Calculated properties

## the sublimation 1/2 Zr2(NMe2)8(s) → ZrC8H24N4(g), molecular crystal, space group C2/c, 2 formula units per primitive cell, hypothetical packing copied from the Hf analogue
rev-vdW-DF2 results
remark: this method missed its lab check on differences between like compounds
Δ_subE_ZPE: -8.7 kJ/mol